Calculated properties

Compound	Space group	System	Functional	Result
Mg4ZnSe5 (magnesium zinc selenide)	P21, monoclinic	-	r2SCAN+rVV10	volume 25.3 Å³ per atom
CuZn2AlTe4 (copper zinc aluminum telluride)	I-42m, tetragonal	-	an optimally tuned hybrid (PBE-based)	tuned share of exact exchange at short range 34.1 %; spread of the Wannier function that it's tuned on 3.41 Å²
Nb-Fe-Co compound Nb2Fe3Co	P63/mmc, hexagonal	-	r2SCAN meta-GGA	width of the hyperbolic range of photon energy 0.00 eV; chroma C* 3; lightness L* 82; redness a* 1; yellowness b* 3; least plasma energy over polarisations 2.60 eV
double perovskite Sr2YSbO6	-	-	r2SCAN with independent particles and HSE06's gap, at 589 nm	birefringence at 589 nm, if that lies below the direct gap 0.010; refractive index at 589 nm, if that lies below the direct gap 1.89
BaTaS3 (barium tantalum sulfide)	P63/mmc, hexagonal	(21-30) slab	r2SCAN meta-GGA	work function 3.58 eV
KNaMg2Si4O10F2	C2/m, monoclinic	-	r2SCAN meta-GGA	lattice thermal conductivity in its best direction at 300 K by the Boltzmann equation in r2SCAN 11.71 W/(m K)
NdCo2Ge2	I4/mmm	-	r2SCAN+rVV10, from the optical spectrum	plasma energy of the free electrons 3.49 eV
Sr-Mg-Au compound SrMg2Au	Cmcm, orthorhombic	-	r2SCAN meta-GGA	calculated band gap 0.00 eV